Task: estimate the r²SCAN result for Ge on Si's site next to Te on Si's site in diamond cubic Si (Fd-3m) (charge 0) (remark: such values missed their lab check; one k-point can split like atoms by about 0.3 eV; the frozen core may make Si's shifts 10 to 20% too large).
Answer: Si 2p initial-state CLS (binding-energy scale, perfect-crystal reference) of one atom at a distance of 2.9 Å from the defect centre 0.20 eV, Si 2p ΔBE (initial state, defective minus perfect crystal, 2-atom average at 3.0 Å from the defect center) 0.19 eV, Si 2p initial-state CLS (binding-energy scale, perfect-crystal reference) of one atom at a distance of 3.3 Å from the defect centre 0.65 eV, Si 2p ΔBE (initial state, defective minus perfect crystal, 2-atom average at 3.4 Å from the defect center) 0.49 eV, Si 2p ΔBE (initial state, defective minus perfect crystal, 3-atom average at 4.0 Å from the defect center) 0.09 eV and Si 2p ΔBE (initial state, defective minus perfect crystal, 4-atom average at 4.1 Å from the defect center) 0.16 eV

Q: What does r²SCAN give for Al on Si's site next to O on C's site in 4H-SiC (P63mc) (4H polytype, charge -1, on the Si site with 4 C at 1.88 to 1.89 Å and the C site with 4 Si at 1.88 to 1.90 Å) (remark: such values missed their lab check; the frozen core may make Si's shifts 10 to 20% too large)?
A: The Si 2p binding energy shift from the defect-free crystal in the initial-state approximation, for one atom 2.3 Å from the defect centre (lower value of 2 site types at this distance) is 0.28 eV, the initial-state Si 2p core-level binding energy shift relative to the pristine crystal for an atom 2.3 Å from the defect center (higher value of 2 inequivalent site types at that distance) is 0.44 eV, the Si 2p initial-state CLS (binding-energy scale, perfect-crystal reference) of one atom at a distance of 2.7 Å from the defect centre is -1.45 eV, the Si 2p initial-state CLS (binding-energy scale, perfect-crystal reference) of one atom at a distance of 2.9 Å from the defect centre is -0.44 eV, the Si 2p initial-state CLS (binding-energy scale, perfect-crystal reference) of one atom at a distance of 3.2 Å from the defect centre is -0.43 eV and the Si 2p initial-state CLS (binding-energy scale, perfect-crystal reference) of one atom at a distance of 3.5 Å from the defect centre is -0.57 eV.

Q: What does r²SCAN give for Nb on Si's site in zinc-blende SiGe (F-43m) (an ordered alloy, charge +1) (remark: such values missed their lab check; one k-point can split like atoms by about 0.3 eV; the frozen core may make Si's shifts 10 to 20% too large)?
A: The Si 2p ΔBE (initial state, defective minus perfect crystal, 3-atom average at 3.2 Å from the defect center) is 0.40 eV and the Si 2p ΔBE (initial state, defective minus perfect crystal, 5-atom average at 4.1 Å from the defect center) is 0.25 eV.

Task: estimate the r²SCAN result for a Mg–Ti defect pair (MgSi–TiSi) in beta-Si3N4 (P63/m) (net charge -2 e) (remark: such values missed their lab check).
Answer: initial-state Si 2p core-level binding energy shift relative to the pristine crystal for an atom 3.9 Å from the defect center (higher value of 2 inequivalent site types at that distance) -0.94 eV, Si 2p initial-state CLS (binding-energy scale, perfect-crystal reference) of one atom at a distance of 4.1 Å from the defect centre -0.78 eV and N 1s initial-state CLS (binding-energy scale, perfect-crystal reference) of one atom at a distance of 4.4 Å from the defect centre -0.42 eV